DFT results

Task: estimate the r²SCAN result for Ti4Al2N(01-11) surface [P-3m1].
Answer: E_vac − EF 4.01 eV

Task: estimate the r²SCAN result for NaCl-type BaO (non-spin-polarized).
Answer: volume per atom 21.3 Å3/atom

Task: estimate the r²SCAN result for Co2Pd(01-13) surface [P-3m1].
Answer: specific surface energy 1.79 J/m2

Task: estimate the r²SCAN result for HfMo2O5 [P-1].
Answer: largest atomic magnetic moment 0.50 μ_B, magnetic polarization J 0.00 T and energy of the lowest non-ferromagnetic order relative to the ferromagnetic state -27 meV per magnetic atom

Q: What does HSE06 give for YBiOS2 [P4/nmm]?
A: The theoretical VBM–CBM gap is 1.14 eV.

Task: estimate the r²SCAN result for BaHfWO6 [Pnnm].
Answer: volume per atom 14.1 Å3/atom

Task: estimate the SCAN result for LiB3C3N2 [Pnma].
Answer: theoretical VBM–CBM gap 2.12 eV

Task: estimate the r2SCAN+U result for MgNiZrO4 [Pnma].
Answer: mass per unit volume 5.56 g/cm3 and formation energy with respect to competing phases 156 meV atom⁻¹